DFT results

Nb6Tc7Al (R-3), (07-72) surface | DFT (r2SCAN) | surface energy γ 2.99 J m⁻²
(2 0 -1) Ca7Mg16PtF48 surface (No. 8) | DFT (r2SCAN) | surface energy γ 0.52 J m⁻²
(2 2 1) Cs2HfTe3 surface (No. 63) | r²SCAN+rVV10 | surface energy γ 0.30 J m⁻²
(1 0 1) Sr4As2O surface (No. 129) | DFT (r2SCAN) | surface energy γ 0.52 J m⁻²
(1 0 -2) CoFe5N6 surface (No. 5) | DFT (r2SCAN) | surface energy γ 1.61 J m⁻²
(4 0 -1) NiNbO4 surface (No. 12) | DFT (r2SCAN) | surface energy γ 0.68 J m⁻²
Bi2Ti2O7 (Cc), (021) surface | DFT (r2SCAN) | surface energy γ 0.72 J m⁻²
(20-21) hexagonal CoNiP surface, NSP calculation | DFT (r2SCAN) | surface energy γ 2.12 J m⁻²
(0 0 1) Mg5N2Te2 surface (No. 55) | r²SCAN+rVV10 | surface energy γ 0.82 J m⁻²
(2 0 -1) Sc2Rh3Ga9 surface (No. 15) | DFT (r2SCAN) | surface energy γ 1.50 J m⁻²
(1 0 1) SmPt2Ge surface (No. 62) | DFT (LDA) | surface energy γ 1.39 J m⁻²
Rb5Ga12Ge14As8 (F-43m), (111) surface | r²SCAN+rVV10 | surface energy γ 0.59 J m⁻²
(0 1 3) Y3W2SbO12 surface (No. 3) | DFT (r2SCAN) | surface energy γ 0.72 J m⁻²
(1 1 0) CaReO4 surface (No. 14) | DFT (r2SCAN) | surface energy γ 0.62 J m⁻²
(1 1 0) Pt2PdSi surface (No. 63) | DFT (r2SCAN) | surface energy γ 1.65 J m⁻²
AgNiO2 (Pmmn), (102) surface | DFT (r2SCAN) | surface energy γ 1.02 J m⁻²
(1 0 1) TaGa2Al surface (No. 119) | DFT (r2SCAN) | surface energy γ 1.66 J m⁻²
(2 1 1) Ca2TiO4 surface (No. 139) | r²SCAN+rVV10 | surface energy γ 1.28 J m⁻²
(01-18) Y2ThO4ClF surface (No. 164) | r²SCAN+rVV10 | surface energy γ 0.70 J m⁻²
(0 0 1) RbSc3O5 surface (No. 12) | r²SCAN+rVV10 | surface energy γ 1.05 J m⁻²
(21-31) MoAs surface (No. 187) | DFT (r2SCAN) | surface energy γ 1.73 J m⁻²
CaBiZnVO6 (Ama2), (102) surface | DFT (r2SCAN) (remark: perhaps lowered by a distortion) | surface energy γ 0.55 J m⁻²
(1 1 -3) CaRh3As2 surface (No. 12) | DFT (r2SCAN) | surface energy γ 1.22 J m⁻²
(1 1 0) MoReSi4 surface (No. 123) | DFT (r2SCAN) | surface energy γ 1.40 J m⁻²